Computed values

At the HSE06 on r²SCAN+rVV10 geometries level, Sr-doped m-HfO2 (P21/c), 6.25 cat% Sr, with 3.12% compensating O vacancies (stress-free, one quasi-random Hf30Sr2O62 cell) (remark: not checked against measurements) shows a HOMO energy relative to the polar Pca2_1 phase, anion-aligned of 0.07 eV and a ΔE_CBM vs polar Pca21 phase (anion alignment) of -0.04 eV.
At the ωB97M-V//ωB97X-D3(BJ) level, gaseous TaO(OH)3 (name: trihydroxooxotantalum) (remark: not checked against measurements; the ion is at best metastable) shows an EA_adiab of -0.23 eV and an E(neutral) − E(anion) at the anion's equilibrium geometry of 1.27 eV.
At the r²SCAN+rVV10 with PBEsol's Born charges and ε∞ level, rutile TiO2 with 2 Nd for Ti and 1 O vacancy in 12 formula units (lowest arrangement found, stress-free, space group P1, the ideal rutile cell's axes a ≤ b, single domain at 0 K and fixed strain) (remark: this method missed its lab check; the rutile cell is partly reconstructed; the rutile cell can't hold a distortion that may lower it; the cell is polar, so this may be a frozen ferroelectric's response; undoped rutile TiO2 comes out much too soft) shows a smallest eigenvalue of the static dielectric tensor of 32.5, an intermediate principal static dielectric constant of 49.1 and a max. principal static k-value of 55.2.
According to r²SCAN+rVV10, SiBr4 adsorbed on bare NiSi(010), in the setting Pnma, whose b is the shortest axis (coverage 0.89 per nm², intact) (remark: the thin slab distorts; the surface is metastable, as it has a lower form; at best metastable, as a reacted form is lower in r2SCAN+rVV10) has a shortest bond from adsorbate Br to surface Ni of 2.57 Å and a largest change in Br–Si bond distance upon adsorption of 0.047 Å.